Computed values

- TaScSr2O6 (#38): PBE (remark: doubtful) average electron effective mass 0.59 m_e
- GeSiO4 (#4), +0.8% isotropic strain within the (001) plane: PBEsol average electron effective mass 0.57 m_e
- AlGa2N3 (#186): RPBE average electron effective mass 0.22 m_e
- CaI2, sheet: r2SCAN average electron effective mass 0.65 m_e
- ZrHf3O8 (#25), -2.4% isotropic strain within the (100) plane: PBE average electron effective mass 0.85 m_e
- Pb5Se2Te3 (#12): LDA (remark: doubtful: the gap is so narrow that the bands may be inverted) average electron effective mass 0.11 m_e
- Pt3ZnO6 (Cmmm): PBEsol (remark: doubtful) average electron effective mass 1.40 m_e
- SrNb2O6 (P4/mmm): PBEsol (remark: doubtful) average electron effective mass 0.39 m_e
- TaBiBa2O6 (#87): LDA average electron effective mass 0.53 m_e
- PtSnS4, two-dimensional (2D) nanosheet: r2SCAN average electron effective mass 0.50 m_e
- SnSi2O6 (#5), +2% strain along the [001] axis, no transverse cell relaxation: PBEsol average electron effective mass 0.58 m_e
- CdPbSe2 (#31): PBEsol average electron effective mass 1.17 m_e
- La5ScO9 (R3): PBEsol average electron effective mass 1.11 m_e
- Cd2SSe (#160): LDA average electron effective mass 0.06 m_e
- matlockite-type SrFBr (#129), +5.4% [001]/[110] shear strain: LDA average electron effective mass 0.50 m_e
- CsRbCd2F6 (Fm-3m), +1% uniaxial strain along [111]: mBJ average electron effective mass 0.56 m_e
- pyrochlore lanthanum hafnate (#227): PBEsol (remark: doubtful) average electron effective mass 1.91 m_e
- Al2GaAs3 (#44), +1% isotropic strain within the (001) plane: PBEsol (remark: doubtful) average electron effective mass 0.08 m_e
- Pb2ZrTiO6 (PZT 50/50) (#38): LDA (remark: doubtful) average electron effective mass 0.45 m_e
- In2AlP2As (Imm2), -2% uniaxial strain along [010]: GLLB-SC average electron effective mass 0.11 m_e
- W2S3Te (Imm2), +2.4% biaxial strain in the (010) plane: PBE+D3(BJ) (remark: doubtful: the gap is so narrow that the bands may be inverted) average electron effective mass 0.41 m_e
- Ti2PbCaO6 (#121): PBE (remark: doubtful) average electron effective mass 0.84 m_e
- anti-CdCl2-type cesium oxide: MS2 average electron effective mass 0.40 m_e
- InB3N3As (#25): PBE+D3(BJ) average electron effective mass 0.54 m_e
- Ti2Zr3Hf3O16 (#5): PBEsol (remark: doubtful) average electron effective mass 4.75 m_e
- CuRb3O2 (#14), +2.25% [100]/[010] shear strain: PBEsol average electron effective mass 0.72 m_e
- CsPbClBr2 (P4/mmm): r2SCAN average electron effective mass 0.24 m_e
- 2H-aluminum nitride, uniaxial strain ε = +2% along [0001]: PBE average electron effective mass 0.29 m_e
- Zn3Cd4BeTe8 (#6), +2% isotropic strain within the (100) plane: PBE+D3(BJ) average electron effective mass 0.10 m_e
- ScGaNAs (#156): PBEsol average electron effective mass 0.65 m_e
- Sn3N4 (tin nitride) (#220): LDA (remark: doubtful: the gap is so narrow that the bands may be inverted) average electron effective mass 0.13 m_e
- GeSe (germanium selenide), two-dimensional (2D) nanosheet, -0.8% in-plane uniaxial strain perpendicular to the shortest lattice vector: PBE average electron effective mass 0.32 m_e